First-principles data

According to rev-vdW-DF2, SiHI2 adsorbed on Si-terminated ZrSi2(021) (axes c < a < b) (remark: this method missed its lab check) has a formation energy relative to HI(g), SiH4(g) and H2(g) of -2.72 eV.
According to DFT-r2SCAN, the Σ51 (117)[1-10] symmetric tilt grain boundary in rock-salt TiN (remark: not checked against measurements) has a work of separation, W_sep of 1.60 J m-2.
According to ωB97M-V/SMD//B3LYP-D4, aqueous-phase scission of the germanium–tellurium bond in GeH2(OH)-TeGeH3 (a molecular model for GeTe) by HCl (3 extra explicit H2O, [preassociated etchant] = 1 M, direct route, no adduct) (remark: this method missed its lab check) has a Gibbs free energy of the reactant complex relative to the separated reactants at 25 °C of 11.4 kJ/mol, a G(TS) − G(separated reactants) at 25 °C for forming Ge-Cl and breaking Ge-Te of 56.4 kJ/mol and a Gibbs free energy change from the separated reactants to the product complex at 25 °C of 30.5 kJ/mol.
At the RPBE//rev-vdW-DF2 level, the reaction (EtCp)* → cyclo[C(CHCH3)CHCHCHCH]* + H* on Ni/Si-terminated NiSi(111) (remark: the barrier may be too low, as DFT didn't follow the whole path) shows a transition-state energy relative to the adsorbed reactant of 1.44 eV.